DFT results

We ran HSE06+D3(BJ) on a neutral vacant S site (Va$_\text{S}$) (site 4 of 4) in TaMo$_2$VS$_8$ (space group P-6m2) (36-atom supercell) and found that its DOS within ~0.4 eV of E$_F$ is 0.173 states/eV per atom, its DOS spin polarization near E$_F$ is -13.07 %, its total spin moment per cell is 1.048 μ_B and its largest on-site spin moment is 0.323 μ_B.